rev-vdW-DF2 predicts that CH3 on CO/Ru(10-15) at a precoverage of 8.9 CO/nm² (1.35 nm² cell) (remark: the layer rearranges into a higher form than its reference, and a lower one may exist; the search may have missed a lower arrangement of the layer) has a Bader charge on the adsorbate (net) of -0.15 e, a change in surface work function after adsorption of -0.34 eV and a largest harmonic frequency of the adsorbed species of 3040 cm-1.
ωB97M-V//ωB97X-D3(BJ) predicts that Sn(OH)3Cl + H2O → Sn(OH)4 + HCl (gas-phase protonolysis) has a H(products) − H(reactants) at 298 K of 56.0 kJ mol⁻¹, a ΔrG(100 °C, 1 bar) of 62.4 kJ mol⁻¹, a ΔrG(200 °C, 1 bar) of 63.8 kJ mol⁻¹, a ΔrG(300 °C, 1 bar) of 65.0 kJ mol⁻¹ and a ΔrG(400 °C, 1 bar) of 66.1 kJ mol⁻¹.
r²SCAN+rVV10 predicts that the band of the Si-N stretch of NH2 bonded to Si (mixed with the motion of the slab's own bonds; one mode per cell) at the reacting site before the step N-H* + SiHCl3 → N-SiHCl2* + HCl on β-Si3N4(0001) with surface densities of 6.0 nm⁻² for NH2 and 6.0 nm⁻² for NH (1.5 nm² cell) (remark: not checked against measurements) has an IR intensity per cell from the dynamic dipole normal to the surface of 21 km/mol.
LDA predicts that polar orthorhombic (Pca21) ZrO2 with Be on 3.12% of the cation sites and compensating vacancies on 1.56% of the O sites ((001) film at 0% biaxial strain, one quasi-random Zr31BeO63 cell, uniform polarization reversal through the tetragonal structure) (remark: the same calculation in r2SCAN+rVV10 missed its lab check; real films switch at far lower fields) has an intrinsic coercive field from max. dE/dP along the path, forward switching of 7.4 MV/cm and a backward-switching intrinsic Ec, from the steepest gradient of the energy–polarization path of 14.7 MV/cm.